Computed values

Mg on Ti's site in rutile TiO2 (P42/mnm) (charge -1, spin 1/2, about Cs symmetry, nucleus: Ti with 6 O at 1.85 to 2.10 Å, 2.1 Å from the atom with the most spin) was studied in r2SCAN on HSE06 geometries (remark: this charge is never the stable one; in a test radical the isotropic part was over 25% off the all-electron value), where its isotropic hyperfine parameter a for ⁴⁷Ti equals 4.36 MHz and its axial component of the ⁴⁷Ti hyperfine tensor, (A∥ − a_iso)/2 equals -0.25 MHz.